| compound | space group | case | theory | remark | E_form [eV] |
|---|---|---|---|---|---|
| Cs2Hg3Se4 | C2/m | neutral Se-on-Hg antisite (next to 2 Se), 36-atom cell, from the pure elements | HSE | doubtful: it includes the strain energy of another functional's geometry | 1.45 |
| tetragonal Ga2 Ge3 N8 Zn3 | P4̄, No. 81 | neutral Ga monovacancy (site 1 of 2), 32-atom cell, chemical potentials of the pure elements | TM | doubtful: it includes the strain energy of another functional's geometry | 7.15 |
| monoclinic Hf2 Mg3 N6 Ta1 | C2/m, No. 12 | neutral Hf antisite on the Mg site (site 1 of 2), 36-atom cell, chemical potentials of the pure elements | PET-OMAD-S (machine-learned potential) | - | -1.48 |
| tetragonal Nb1 Zn6 Zr1 | P4/mmm, No. 123 | neutral Zr monovacancy, 32-atom cell, chemical potentials of the pure elements | r²SCAN | - | 3.02 |